First-principles data

SbS (space group P-3m1) ([11-20], [0001] shear strain component = +2.25%) was studied in rVV10, where its energy difference ΔE with respect to the unstrained lattice equals 0.913 meV/atom and its shear stress equals 0.507 GPa.

KBr2 (space group C2/m) ((100) in-plane biaxial strain of +4.5%) was studied in AM05, where its energy difference ΔE with respect to the unstrained lattice equals 5.867 meV/atom and its avg. in-plane stress (+ = tension) equals 0.476 GPa.